Calculated properties

* gas-phase ion-pair formation e⁻ + Ni(CO)3(thf) → Ni(CO)2(thf)⁻ (as loosely held pieces) + CO⁺ + e⁻, thf: tetrahydrofuran: ωB97M-V//ωB97X-D3(BJ) (remark: not checked against measurements; the double hybrid and the other functionals disagree) thermochemical threshold energy at 0 K 15.09 eV
* gas-phase dissociative ionization e⁻ + TiCpCl3 → TiCl3⁺ + Cp + 2 e⁻: ωB97M-V//ωB97X-D3(BJ) (remark: not checked against measurements) thermochemical threshold energy at 0 K 12.13 eV
* gas-phase dissociative electron attachment e⁻ + AlMe(iBu) → AlMe + iBu⁻: B2GP-PLYP-D3(BJ)//ωB97X-D3(BJ) (remark: not checked against measurements) thermochemical threshold energy at 0 K 1.72 eV
* gas-phase electron-impact dissociative ionization e + Hf(CF3)Cl3 → HfCl3⁺ + CF3 + 2e: B2GP-PLYP-D3(BJ)//ωB97X-D3(BJ) (remark: not checked against measurements) thermochemical threshold energy at 0 K 10.89 eV
* gas-phase dissociative electron attachment e⁻ + ZrCl3(OiPr) → ZrCl3⁻ + OiPr: ωB97M-V//ωB97X-D3(BJ) (remark: not checked against measurements; a ground state's spin is unsure) thermochemical threshold energy at 0 K 3.64 eV
* gas-phase dissociative ionization e⁻ + Ru(PhEt)(dmbd) → Ru(dmbd)⁺ + PhEt + 2 e⁻, PhEt: ethylbenzene, dmbd: 2,3-dimethylbutadiene: PBE0-D3(BJ)//ωB97X-D3(BJ) (remark: not checked against measurements) thermochemical threshold energy at 0 K 9.09 eV
* gas-phase electron-impact dissociative ionization e + AsOBr3 → AsBr3⁺ + O + 2e: B2GP-PLYP-D3(BJ)//ωB97X-D3(BJ) (remark: not checked against measurements) thermochemical threshold energy at 0 K 12.73 eV
* the gas-phase dissociative electron attachment e⁻ + Al(iPr)2 → Al(iPr) + iPr⁻: r²SCAN-D4//ωB97X-D3(BJ) (remark: not checked against measurements) thermochemical threshold energy at 0 K 1.95 eV
* Se(NCO)⁻ + Cl dissociation channel of electron attachment to an isolated SeCl(NCO) molecule: B2GP-PLYP-D3(BJ)//ωB97X-D3(BJ) (remark: not checked against measurements) thermochemical threshold energy at 0 K -0.15 eV
* the gas-phase dissociative ionization e⁻ + ZrCpF3 → ZrF3⁺ + Cp + 2 e⁻: r²SCAN-D4//ωB97X-D3(BJ) (remark: not checked against measurements) thermochemical threshold energy at 0 K 11.87 eV
* electron-attachment-induced cleavage of vapor-phase AuBr3 into neutral AuBr2 and the atomic bromine anion: CCSD(T)//ωB97X-D3(BJ) (remark: not checked against measurements) thermochemical threshold energy at 0 K -2.33 eV
* electron-attachment-induced cleavage of vapor-phase SeO(OH)2 into neutral Se(OH)2 and the atomic oxygen anion: B2GP-PLYP-D3(BJ)//ωB97X-D3(BJ) (remark: not checked against measurements) thermochemical threshold energy at 0 K 2.69 eV
* gas-phase dissociative electron attachment e⁻ + BMe2Et → BMeEt + CH3⁻: ωB97M-V//ωB97X-D3(BJ) (remark: not checked against measurements) thermochemical threshold energy at 0 K 4.42 eV
* gas-phase dissociative ionization e⁻ + NMe2 → MeN=CH2⁺ + H + 2 e⁻, parent molecule: dimethylaminyl radical: CCSD(T)//ωB97X-D3(BJ) (remark: not checked against measurements) thermochemical threshold energy at 0 K 10.49 eV
* Si(NCO)2⁻ formation through loss of neutral NCO in DEA to gaseous Si(NCO)3: ωB97M-V//ωB97X-D3(BJ) (remark: not checked against measurements) thermochemical threshold energy at 0 K 1.97 eV
* the gas-phase dissociative ionization e⁻ + InCl(OtBu) → InCl + OtBu⁺ (rearranged) + 2 e⁻: r²SCAN-D4//ωB97X-D3(BJ) (remark: not checked against measurements) thermochemical threshold energy at 0 K 7.17 eV